Y$_{4}$Zn$_{3}$Al intermetallic [Pmmm], neutral Al vacancy (V$_\text{Al}$), 32-atom host supercell, chemical potentials taken from the elemental phases
functional: SevenNet-l3i5 (machine-learned potential)
formation energy E$_{f}$: 1.23 eV

LaIr$_{3}$Ni$_{2}$ intermetallic [P6/mmm], Pd dopant on a Ni site (Pd$_\text{Ni}$), 1 in every 12 substituted
functional: DFT-HSE06
remark: doubtful: it includes the strain energy of another functional's geometry
ΔE$_{sub}$: 0.00 eV

ordered CdSe$_{0.5}$Te$_{0.5}$ [Pmn2$_{1}$], (100) slab, slab thickness = 8.9 Å
functional: r2SCAN+rVV10
EA: 4.01 eV

rubidium sodium manganese fluoride Rb$_{2}$NaMnF$_{6}$, thin film exposing the (100) face, thickness ≈ 12 Å
functional: DFT-PBEsol
ionisation energy: 4.72 eV

Ag$_{3}$Al$_{4}$ intermetallic [R3m]
functional: DFT-r2SCAN
unit cell dimension a: 2.920 Å
length of lattice vector c: 46.76 Å

strontium ruthenium rhodium silicide Sr$_{2}$RuRhSi$_{2}$ [P$\bar{4}$m2], neutral Si vacancy (V$_\text{Si}$), 24-atom supercell
functional: HISS
density of states within about 0.4 eV of the Fermi energy: 0.346 states/eV per atom

Li$_{2}$ZnGeO$_{4}$ (lithium zinc orthogermanate) [Pmn2$_{1}$], (110) slab, slab thickness = 8.2 Å
functional: DFT-HSE06
calculated E$_{g}$: 4.82 eV

platinum palladium antimonide Pt$_{9}$Pd$_{2}$Sb [P4/mmm], Au dopant on a Pd site (Au$_\text{Pd}$), 1 in every 8 substituted
functional: DFT-HSE06
density of states within about 0.4 eV of the Fermi energy: 0.810 states/eV per atom

strontium iridium copper oxide SrIrCuO$_{5}$ [C2/c]
functional: DFT-PBEsol
density of states within about 0.4 eV of the Fermi energy: 0.714 states/eV per atom
spin polarisation near the Fermi level: 0.71 %
highest spin magnetic moment among all atomic sites: 0.065 μB

Ga$_{2}$B$_{2}$P$_{3}$Sb [P1], neutral B on the P site (B$_\text{P}$) (site 3 of 6), 32-atom supercell
functional: DFT-r2SCAN
largest displacement of a host atom: 0.263 Å

Ge3As2P [C2/m]
functional: rev-vdW-DF2
remark: doubtful: the gap is so narrow that the bands may be inverted
CBM effective mass: 0.14 m_e

cobalt palladium antimonide CoPdSb$_{2}$ [P$\bar{3}$m1]
functional: GAM
density of states within about 0.4 eV of the Fermi energy: 0.648 states/eV per atom